HSE06 predicts that As1 B1 Ga2 N2 in Imm2, #44 has a hole mass (harmonic mean over directions) of 0.349 m_e, a shear modulus (Hill average) of 108.9 GPa, a Young's modulus (Hill average) of 268.9 GPa, a Poisson's ratio (Hill average) of 0.235, a longitudinal speed of sound in a polycrystal of 7.373 km/s and a transverse speed of sound in a polycrystal of 4.338 km/s.

r²SCAN gives Al6SO2Se6 in Imm2 a hole mass (harmonic mean over directions) of 1.328 m_e and an energy of mixing from Al2SSe2 and Al2OSe2 in the Imm2 structure of 1.427 meV/atom.

LAK predicts that Al5 Ga1 P3 Sb3 in Pmm2, #25 has a hole mass (harmonic mean over directions) of 0.270 m_e.

LDA predicts that As4 S3 Te3 in Cm, #8 has a hole mass (harmonic mean over directions) of 0.311 m_e.

r²SCAN+D3(BJ) predicts that Pt2 S2 Se4 Zr1 in Cm, #8 (remark: doubtful) has a hole mass (harmonic mean over directions) of 0.956 m_e.

r²SCAN+rVV10 predicts that Ga1 In1 N5 Sc3 in Imm2, #44 has a hole mass (harmonic mean over directions) of 0.520 m_e.

r²SCAN predicts that Al4 Ba1 Ca1 O8 in Pm, #6 (remark: doubtful) has a hole mass (harmonic mean over directions) of 2.627 m_e.

LDA predicts that a sheet of Sn2O3 in R-3 (2 layers) has a hole mass (harmonic mean over directions) of 2.386 m_e.

r²SCAN+rVV10 gives Bi3 Ga2 Sb1 Te9 in Cm, #8 a hole mass (harmonic mean over directions) of 0.378 m_e.

vdW-DF3-opt1 gives Ca1 O4 Sr1 in C2/m, #12 a hole mass (harmonic mean over directions) of 1.231 m_e.

r²SCAN gives Br1 Cl1 La2 O8 Sb4 in I4/mmm, #139 a hole mass (harmonic mean over directions) of 0.777 m_e and an energy of mixing from LaSb2O4Cl and LaSb2O4Br in the P4/mmm structure of 1.480 meV/atom.

r²SCAN gives N4 Si1 Sn1 Zn2 in Pmn21, #31 a hole mass (harmonic mean over directions) of 1.177 m_e.

LDA (VWN) predicts that a sheet of Y2CBr2 in R-3m (1 layer) (remark: doubtful) has a hole mass (harmonic mean over directions) of 0.689 m_e.

PBEsol predicts that Cd4 Mg1 S3 Te2 in I-4m2, #119 (remark: doubtful) has a hole mass (harmonic mean over directions) of 0.289 m_e.

rev-vdW-DF2 predicts that a 2D slab of S4 Ti1 Zr1 in P2/m, #10 (layer count 1) has a hole mass (harmonic mean over directions) of 0.195 m_e.

EV93 predicts that a 2D slab of Se1 Sn1 in P21/m, #11 (2-layer-thick film) (remark: doubtful: the cells may differ in a second way, such as a distortion that only some of them made, so their differences needn't come from the stated change) has a hole mass (harmonic mean over directions) of 0.264 m_e.

r²SCAN+D3(BJ) predicts that a 2D slab of In1 S3 Sc1 in P21/m, #11 (layer count 1) has a hole mass (harmonic mean over directions) of 0.462 m_e.

PBEsol predicts that Ga2 Mg1 Se2 Te2 in C2, #5 has a hole mass (harmonic mean over directions) of 0.265 m_e, a shear modulus (Hill average) of 17.17 GPa, a Young's modulus (Hill average) of 43.90 GPa, a Poisson's ratio (Hill average) of 0.279, a longitudinal speed of sound in a polycrystal of 3.399 km/s and a transverse speed of sound in a polycrystal of 1.883 km/s.

PBEsol predicts that Ba2 H2 Se3 Te1 Y2 in Fmmm, #69 has a hole mass (harmonic mean over directions) of 0.323 m_e and an energy of mixing from BaYSe2H and BaYTe2H in the P4/mmm structure of 12.51 meV/atom.

PBEsol gives Mg1 S1 Se2 Zn2 in I-4m2, #119 a hole mass (harmonic mean over directions) of 0.349 m_e, a shear modulus (Hill average) of 23.07 GPa, a Young's modulus (Hill average) of 61.58 GPa, an elastic constant C11 of 103.1 GPa and an elastic constant C12 of 30.05 GPa.

r²SCAN gives In1 La1 Po2 in Amm2, #38 (remark: doubtful: the gap is so narrow that the bands may be inverted) a hole mass (harmonic mean over directions) of 0.166 m_e.

PBEsol predicts that Al7P4SbAs2 in P1 has a hole mass (harmonic mean over directions) of 0.309 m_e, a shear modulus (Hill average) of 40.83 GPa, a Young's modulus (Hill average) of 104.0 GPa, a highest zone-centre vibration of the computed cell of 423.6 cm⁻¹, an energy of mixing from Al7P4Sb3 and Al7P4As3 in the R3 structure of 4.710 meV/atom and a Poisson's ratio (Hill average) of 0.274.

r²SCAN+D3(BJ) predicts that Mo2 S6 Se4 W3 in Cm, #8 has a hole mass (harmonic mean over directions) of 0.764 m_e.

optPBE-vdW predicts that Ac1 Bi2 Li3 in P-3m1, #164 (remark: doubtful: the gap is so narrow that the bands may be inverted) has a hole mass (harmonic mean over directions) of 0.209 m_e.